Computed values

TiMo2B4 (Immm) by PET-OMAD-S (machine-learned potential) → isotropic shear modulus μ (Hill approximation) 189.3 GPa, Young's modulus (Voigt–Reuss–Hill average) 458.4 GPa, Poisson's ratio (Voigt–Reuss–Hill average) 0.211, isotropic aggregate V$_{P}$ 8.498 km/s, v$_{t}$ (polycrystal) 5.144 km/s, θ$_{D}$ from the mean sound velocity 802.5 K
HfS$_{3}$Se$_{3}$Zr$_{2}$ (P1) by rVV10 (remark: without LO-TO splitting) → top zone-centre optical mode 293 1/cm
As$_{2}$SSe$_{2}$ (R$\bar{3}$m), -3% biaxial strain in the (0001) plane by r²SCAN+D3(BJ) (remark: without LO-TO splitting) → top zone-centre optical mode 286 1/cm
Li3SbSe4 (I-42m) by HSE06 → calculated band gap E$_{g}$ 2.44 eV
Cd$_{6}$S$_{2}$SeTe$_{3}$ (Cm) by r2SCAN → B$_{0}$ 47 GPa
IMgSSbSe (C2/m) by PET-OMat-S (machine-learned potential) → average volume per atom 27.1 Å3/atom
ordered SrCuGe$_{0.5}$Si$_{0.5}$ (P4mm) by revTPSS (remark: doubtful: it includes the strain energy of another functional's geometry) → ΔH$_{f}$ -0.37 eV per atom
BeHgS$_{2}$ (R3m) by r2SCAN → effective mass of electrons 0.17 m_e